Calculated properties

## adsorbed-state conversion of Ti(NH)Br2 into Ti(HBr)NBr on (100)-oriented TiN with nitrogen/titanium surface termination
harmonic transition-state theory on RPBE//rev-vdW-DF2 results
base-10 logarithm of the forward reaction rate constant in s⁻¹ at 200 °C: -16.9
base-10 logarithm of the forward reaction rate constant in s⁻¹ at 300 °C: -11.6
base-10 logarithm of the forward reaction rate constant in s⁻¹ at 400 °C: -7.9
log₁₀ of the backward rate constant kb (s⁻¹) at 300 °C: 10.6

## non-crystalline InGaZnO4, O atom (bonded to 2 In, 1 Ga and 1 Zn; to 1 In, 1 Ga and 1 Zn without the defect; 2.78 Å from the defect) at an O vacancy holding two H (charge 0; as two H on metals; the missing O was bonded to 3 In and 1 Zn; nearest metals In at 2.1 Å, In at 2.3 Å, Zn at 2.3 Å, In at 2.4 Å and Zn at 2.9 Å)
r2SCAN meta-GGA results
remark: such values missed their lab check; a learned potential made the glass; includes a lasting rearrangement of the glass
C_Q (e²qQ/h) of ¹⁷O: -2.01 MHz
asymmetry parameter η of the electric field gradient tensor: 0.87

## monoclinic HfO2 (P21/c), Si on Hf's site next to interstitial O, charge -1, spin 1/2, about C1 symmetry, nucleus: O with 1 O at 1.98 Å and 3 Hf at 2.14 to 2.16 Å, with the most spin
HSE06 hybrid DFT results
remark: this charge is never the stable one
p-orbital spin population in the atom's PAW sphere: 0.403 electrons

## TiN(001)/m-ZrO2(010)/TiN(001) stack with an interstitial O, interface #2, 2.1 Å from the electrode's outermost atomic layer, 9.2×10¹³/cm²
LAK results
remark: one site in one model; the defect moves or rebonds away from this site; includes a wider rearrangement of the stack; not checked against measurements
defect formation energy, EF set by the metal electrode, μ from the total energy of the O2 molecule: -5.76 eV

## one zinc atom on free-standing monolayer 1H-TaS2 with oxygen in place of one sulfur of the upper face, adatom arriving from the upper side, at its relaxed position, 48-atom periodic layer
rev-vdW-DF2 results
φ on the metal-atom side: 5.61 eV

## Pca2_1 ZrO2 (001) slab in vacuum (2 cation layers), c as the polar axis, 1 O²⁻ taken from the negative surface and placed on the positive one per 1×2 cell of area 53 Å², polarity that of the as-cut slab
r²SCAN+rVV10 results
remark: not checked against measurements; the film left that phase as it relaxed, and what it became depends on the search
mean cation–O bond length for 2-coordinate O on the negatively polarized surface: 1.97 Å
⟨q_Bader⟩ of O bound to 2 cations at the P− face: -1.24 e
mean cation–O bond length for 3-coordinate O on the negatively polarized surface: 2.13 Å
⟨q_Bader⟩ of O bound to 3 cations at the P− face: -1.31 e
mean cation–O bond length for 4-coordinate O on the negatively polarized surface: 2.18 Å
⟨q_Bader⟩ of O bound to 4 cations at the P− face: -1.35 e

## decomposition of adsorbed SiClN(C(CH3)(NCH(CH3)2))(CH(CH3)2) to adsorbed SiN(C(CH3)(NCH(CH3)2))(CH(CH3)2) and an adsorbed chlorine atom on the silicon-terminated (111) surface of CoSi2
harmonic transition-state theory on r²SCAN+rVV10//rev-vdW-DF2 results
remark: the same calculation in rev-vdW-DF2 missed its lab check on barriers; the saddle is mainly another motion than the bond's breaking
base-10 logarithm of the forward reaction rate constant in s⁻¹ at 200 °C: 3.2
base-10 logarithm of the forward reaction rate constant in s⁻¹ at 300 °C: 4.9
base-10 logarithm of the forward reaction rate constant in s⁻¹ at 400 °C: 6.0
log10(k_rev/s⁻¹) at 300 °C, per site at unit coverages: 1.0

## substitutional N on the O site in amorphous In-Ga-O (In:Ga = 1:5), for EF at the conduction band minimum and ½N2 and ½O2 reservoirs, at the oxygen site formerly bound to gallium at 1.83, 1.95 and 1.95 Å
HSE06 (relaxed in HSE06) results
remark: a learned potential made the glass; not checked against measurements, and a related check on crystals missed; one site in one model
defect formation energy, q = +1: 5.62 eV
defect formation energy, q = 0: 4.56 eV
defect formation energy, q = -1: 4.03 eV

## non-crystalline W45N30O25, quenched from the melt
LDA on PBEsol geometries results
remark: not fully relaxed; a learned potential made the glass
Fermi-level density of states: 0.37 states/(eV atom)

## gaseous SnCl3(OMe), name: trichloro(methoxo)tin
ωB97X-D3(BJ) results
ZPE: 1.248 eV

## gaseous AsEt2
PBE0-D3(BJ) results
interatomic distance between the central arsenic atom and the carbon atom of the ligand: 1.972 Å
central As atomic charge from intrinsic atomic orbitals: 0.30 e
net Bader charge on the As center: 0.54 e

## gaseous Ni(CO)3, name: tricarbonylnickel
B2GP-PLYP-D3(BJ)//ωB97X-D3(BJ) results
remark: not checked against measurements; spin-contaminated
E(neutral) − E(anion) with both at the neutral equilibrium geometry: 0.51 eV
adiabatic electron affinity (EA_a): 0.88 eV
anion VDE: 0.95 eV